Calculated properties

- GaP in F-43m, perfect screw dislocation, Burgers vector 1/2⟨110⟩, line along ⟨110⟩, core structure: glide set, reconstructed with a double period, dipole array with cores 19 Å apart: HSE06 on r2SCAN geometries (remark: the same calculation in r2SCAN missed its lab check; the lowest core is split in two, so its energy depends on the cell) core energy relative to the lowest-energy core structure in r2SCAN 0.019 eV/Å
- ZnO in P63mc, #186, basal 90° Shockley partial, Burgers vector 1/3⟨1-100⟩, line along ⟨11-20⟩, glide plane (0001), core structure: glide set, unreconstructed, dipole array with cores 15 Å apart: dielectric-dependent r2SCAN hybrid on r2SCAN geometries (remark: the same calculation in r2SCAN missed its lab check; the cell has little or no gap, so it may not be converged; an electronic state is unsure) average excess core energy per unit length of the O and Zn cores over the most stable r2SCAN structure 0.024 eV/Å
- SiC in F-43m, perfect screw dislocation, Burgers vector 1/2⟨110⟩, line along ⟨110⟩, core structure: shuffle set, in the middle of a six-membered ring, dipole array with cores 15 Å apart: dielectric-dependent r2SCAN hybrid on r2SCAN geometries (remark: the same calculation in r2SCAN missed its lab check; the lowest core is split in two, so its energy depends on the cell) core energy relative to the lowest-energy core structure in r2SCAN 0.241 eV/Å
- InP in F-43m, #216, 30° Shockley partial, Burgers vector 1/6⟨112⟩, line along ⟨110⟩, glide plane (111), core structure: glide set, unreconstructed, dipole array with cores 20 Å apart: dielectric-dependent r2SCAN hybrid on r2SCAN geometries (remark: the same calculation in r2SCAN missed its lab check; the cell has little or no gap, so it may not be converged; the structures' cores lie at unlike spacings) average excess core energy per unit length of the In and P cores over the most stable r2SCAN structure 0.075 eV/Å
- GaSb in F-43m, #216, perfect screw dislocation, Burgers vector 1/2⟨110⟩, line along ⟨110⟩, core structure: glide set, reconstructed with a double period, dipole array with cores 21 Å apart: dielectric-dependent r2SCAN hybrid on r2SCAN geometries (remark: the same calculation in r2SCAN missed its lab check; the lowest core is split in two, so its energy depends on the cell) core energy relative to the lowest-energy core structure in r2SCAN 0.045 eV/Å
- ZnTe in F-43m, #216, 30° Shockley partial, Burgers vector 1/6⟨112⟩, line along ⟨110⟩, glide plane (111), core structure: glide set, unreconstructed, dipole array with cores 20 Å apart: dielectric-dependent r2SCAN hybrid on r2SCAN geometries (remark: the same calculation in r2SCAN missed its lab check) average excess core energy per unit length of the Te and Zn cores over the most stable r2SCAN structure 0.003 eV/Å
- GaAs in F-43m, 90° Shockley partial, Burgers vector 1/6⟨112⟩, line along ⟨110⟩, glide plane (111), core structure: glide set, with the single-period reconstruction, dipole array with cores 20 Å apart: HSE06 on r2SCAN geometries (remark: the same calculation in r2SCAN missed its lab check; the cell has little or no gap, so it may not be converged) average excess core energy per unit length of the As and Ga cores over the most stable r2SCAN structure 0.061 eV/Å
- InAs in F-43m, #216, perfect screw dislocation, Burgers vector 1/2⟨110⟩, line along ⟨110⟩, core structure: glide set, reconstructed with a double period, dipole array with cores 21 Å apart: DFT (r2SCAN) (remark: this method missed its lab check; the lowest core is split in two, so its energy depends on the cell) core energy relative to the lowest-energy core structure in r2SCAN 0.014 eV/Å
- AlN in P63mc, #186, threading edge (a-type) dislocation, Burgers vector 1/3⟨11-20⟩, line along [0001], glide plane (1-100), core structure: 4 ring, dipole array with cores 18 Å apart: dielectric-dependent r2SCAN hybrid on r2SCAN geometries (remark: the same calculation in r2SCAN missed its lab check; depends a little on where the elastic correction puts the line; microscopy shows another core structure; its two lowest structures tie in other cells; the structures' cores lie at unlike spacings) core energy relative to the lowest-energy core structure in r2SCAN 0.060 eV/Å
- C in Fd-3m, #227, 30° Shockley partial, Burgers vector 1/6⟨112⟩, line along ⟨110⟩, glide plane (111), core structure: shuffle set, without the glide set's core column, dipole array with cores 12 Å apart: DFT (r2SCAN) (remark: this method missed its lab check) core energy relative to the lowest-energy core structure in r2SCAN 1.194 eV/Å
- Si in Fd-3m, perfect screw dislocation, Burgers vector 1/2⟨110⟩, line along ⟨110⟩, core structure: glide set, reconstructed with a double period, dipole array with cores 19 Å apart: DFT (r2SCAN) (remark: this method missed its lab check; the lowest core is split in two, so its energy depends on the cell) core energy relative to the lowest-energy core structure in r2SCAN 0.077 eV/Å
- AlP in F-43m, #216, 90° Shockley partial, Burgers vector 1/6⟨112⟩, line along ⟨110⟩, glide plane (111), core structure: glide set, with the single-period reconstruction, dipole array with cores 19 Å apart: HSE06 on r2SCAN geometries (remark: the same calculation in r2SCAN missed its lab check; the cell has little or no gap, so it may not be converged) average excess core energy per unit length of the Al and P cores over the most stable r2SCAN structure 0.046 eV/Å
- BAs in F-43m, #216, Frank partial of vacancy type, Burgers vector 1/3⟨111⟩, line along ⟨110⟩, fault plane (111), core structure: 5/7 ring, with every atom fourfold, dipole array with cores 14 Å apart: dielectric-dependent r2SCAN hybrid on r2SCAN geometries (remark: the same calculation in r2SCAN missed its lab check; the cell has little or no gap, so it may not be converged; an electronic state is unsure; the structures' cores lie at unlike spacings) average excess core energy per unit length of the As and B cores over the most stable r2SCAN structure 0.398 eV/Å
- InN in P63mc, #186, threading edge (a-type) dislocation, Burgers vector 1/3⟨11-20⟩, line along [0001], glide plane (1-100), core structure: 4 ring, dipole array with cores 20 Å apart: DFT (r2SCAN) (remark: this method missed its lab check; the cell has little or no gap, so it may not be converged) core energy relative to the lowest-energy core structure in r2SCAN 0.014 eV/Å
- ZnSe in F-43m, #216, perfect screw dislocation, Burgers vector 1/2⟨110⟩, line along ⟨110⟩, core structure: shuffle set, in the middle of a six-membered ring, dipole array with cores 20 Å apart: dielectric-dependent r2SCAN hybrid on r2SCAN geometries (remark: the same calculation in r2SCAN missed its lab check) core energy relative to the lowest-energy core structure in r2SCAN 0.000 eV/Å
- GaN in P63mc, threading screw (c-type) dislocation, Burgers vector [0001], line along [0001], core structure: double 6 ring, with bonds between like atoms, dipole array with cores 19 Å apart: HSE06 on r2SCAN geometries (remark: the same calculation in r2SCAN missed its lab check) core energy relative to the lowest-energy core structure in r2SCAN 0.022 eV/Å
- Ge in Fd-3m, #227, perfect screw dislocation, Burgers vector 1/2⟨110⟩, line along ⟨110⟩, core structure: shuffle set, in the middle of a six-membered ring, dipole array with cores 19 Å apart: DFT (r2SCAN) (remark: this method missed its lab check; the cell has little or no gap, so it may not be converged; the lowest core is split in two, so its energy depends on the cell) core energy relative to the lowest-energy core structure in r2SCAN 0.200 eV/Å